We ran HSE06 on Ti<sub>4</sub>SnBiN<sub>2</sub> (#187) and found that its N(E) within ~0.4 eV of E<sub>F</sub> is 0.420 states/eV per atom. We ran PET-MAD-S 1.6+D3(BJ) (machine-learned potential) on an isolated sheet of Pt<sub>3</sub>PdS<sub>8</sub> (#166) (layer number N = 1) and found that its cleavage energy is 0.48 J/m2. We ran r2SCAN on the (100) surface of CaPd2GeSi (I4mm) (4.2 Å film) and found that its mean NN distance is 2.505 Å, its distance between the top and bottom atomic planes of the slab is 2.970 Å and its minimum atomic pair distance r<sub>min</sub> is 2.360 Å. We ran r2SCAN on Mg<sub>2</sub>Pd<sub>3</sub>Sn (#164) and found that its a is 4.529 Å, its c-axis lattice parameter is 5.531 Å, its density is 8.225 g/cc, its mean NN distance is 2.741 Å and its minimum atomic pair distance r<sub>min</sub> is 2.729 Å. When Sr<sub>2</sub>Au<sub>4</sub>InSi<sub>3</sub> (#115) is calculated with PET-OMat-S (machine-learned potential), the incompressibility is 76 GPa. When the (100) surface of MgAg2Cu (I-4m2) (3.9 Å film) is calculated with PBEsol (remark: doubtful), the vacuum work function is 4.07 eV. When Ca<sub>3</sub>SiO<sub>4</sub>Br<sub>2</sub> (#2) is calculated with rVV10, the computed energy band gap is 4.19 eV. When Ba<sub>7</sub>Sb<sub>4</sub>O (#12) is calculated with HISS+SOC, the computed minimum direct energy gap is 1.808 eV.